ordered InTe₀.₅Se₀.₂₅S₀.₂₅, atomically thin sheet, +1.5% uniaxial strain along the shortest lattice vector, other dimensions fixed; DFT-LDA (remark: doubtful); ionisation energy: 5.6 eV
ordered GeSe₀.₅Te₀.₅, atomically thin sheet, -1% in-plane uniaxial strain perpendicular to the shortest lattice vector; r2SCAN+rVV10; ionisation energy: 4.3 eV
SnPtS₄, atomically thin sheet; rSCAN; ionisation energy: 6.4 eV
MgCdI4, sheet; PBE0; ionisation energy: 7.3 eV
HfSnS₄, atomically thin sheet; RPBE; ionisation energy: 6.7 eV
CdF₂, atomically thin sheet; PW91; ionisation energy: 8.9 eV
In₂Te₃, atomically thin sheet; PBEsol+D3; ionisation energy: 4.9 eV
MoS₂, atomically thin sheet, ε_biax = -1.2% in plane; WC; ionisation energy: 5.9 eV
ordered Sn₀.₅Ge₀.₅S₀.₂₅Se₀.₇₅, atomically thin sheet; rev-vdW-DF2 (remark: doubtful); ionisation energy: 4.3 eV
HfPtS2Se2, sheet; r²SCAN (remark: doubtful); ionisation energy: 5.7 eV
CdI2, sheet; HSE; ionisation energy: 7.1 eV
InSbS3, sheet, on the lattice of InSbSe3; GGA-PBE (remark: doubtful); ionisation energy: 6.0 eV
BN, atomically thin sheet, ε_biax = +1.6% in plane; r²SCAN; ionisation energy: 6.1 eV
In2SeS, sheet; HSE (remark: doubtful); ionisation energy: 6.1 eV
MgZnPI, sheet, +2% uniaxial strain in its plane, at right angles to a shortest lattice vector; DFT-LDA (remark: doubtful); ionisation energy: 3.3 eV
HfSSe, atomically thin sheet; GGA-PBE; ionisation energy: 5.7 eV